DFT results

When Ag2CdSiSe3S [Cm] is calculated with r²SCAN and r²SCAN+rVV10, the refractive indices for light polarised (at θ = 70° from z and φ = 180° from x) is 2.573, the refractive indices for light polarised (along b) is 2.630 and the refractive indices for light polarised (at θ = 20° from z and φ = 0° from x) is 2.643.
When holes in alpha-TeO2 [P41212] is calculated with HSE06 with spin–orbit coupling, the Seebeck coefficient at 600 K (doping 1e+18 per cm³) is 788 μV/K, the Seebeck coefficient at 600 K (doping 1e+19 per cm³) is 589 μV/K, the Seebeck coefficient at 600 K (doping 1e+20 per cm³) is 391 μV/K and the Seebeck coefficient at 600 K (doping 1e+21 per cm³) is 196 μV/K.
When In4AsP3 [Amm2] is calculated with r²SCAN+rVV10, the rms displacement at 298 K (P, a) is 0.095 Å, the rms displacement at 298 K (P, b) is 0.098 Å and the rms displacement at 298 K (P, c) is 0.096 Å.
We ran r²SCAN on zinc-blende GaP [F-43m] and found that its band edge's slope at 300 K (conduction edge at a fixed lattice) is -0.20 meV/K, its band edge's zero point shift (conduction edge at a fixed lattice) is -37 meV and its band edge's shift at 300 K (conduction edge at a fixed lattice) is -77 meV.
When maricite-type NaNiPO4 is calculated with r²SCAN+U, the magnetic moment is 0.0 μB per atom.
We ran r²SCAN+rVV10 on In3AlSb4 [P-43m] and found that its highest phonon frequency is 301 cm-1, its highest longitudinal phonon frequency at gamma is 300 cm-1, its mean phonon frequency is 137 cm-1, its Debye temperature of the mean phonon frequency is 263 K, its widest phonon gap is 98 cm-1 and its zero point energy is 25.5 meV/atom.
When Ba4FeTaO8 [Cmmm] is calculated with r²SCAN+U, the rms displacement at 298 K (Ta, a) is 0.057 Å, the rms displacement at 298 K (Ta, b) is 0.063 Å, the rms displacement at 298 K (Ta, c) is 0.057 Å, the rms displacement at 298 K (O, a) is 0.092 Å, the rms displacement at 298 K (O, b) is 0.086 Å and the rms displacement at 298 K (O, c) is 0.092 Å.
When CsNbB2O6 [Pmn21] is calculated with r²SCAN, the electronic permittivity is 3.23, the ionic permittivity is 6.40, the refractive index is 1.80, the birefringence is 0.074, the reflectance below the gap is 0.081 and the electronic polarisability is 15.1 Å³ per formula unit.
When K3Cu2HP4O14 [P-1] is calculated with r²SCAN and HSE06 (remark: has imaginary modes), the electronic permittivity is 2.49, the refractive index is 1.58, the birefringence is 0.118, the reflectance below the gap is 0.050, the electronic polarisability is 25.6 Å³ per formula unit and the highest polar longitudinal frequency is 1425 cm-1.
We ran r²SCAN on Cu2BeSiSe4 [I-42m] and found that its rms displacement at 298 K (Se, c) is 0.087 Å and its rms displacement at 298 K (Se, perpendicular to c) is 0.089 Å.
When holes in RhSi3P3 [P21] is calculated with HSE06 with spin–orbit coupling, the Seebeck coefficient at 300 K (doping 1e+18 per cm³) is 570 μV/K, the Seebeck coefficient at 300 K (doping 1e+19 per cm³) is 373 μV/K, the Seebeck coefficient at 300 K (doping 1e+20 per cm³) is 181 μV/K and the Seebeck coefficient at 300 K (doping 1e+21 per cm³) is 47 μV/K.
When ZnPtF6 [R-3] is calculated with r²SCAN, the mean phonon frequency (Zn) is 186 cm-1, the mean phonon frequency (Pt) is 198 cm-1 and the mean phonon frequency (F) is 335 cm-1.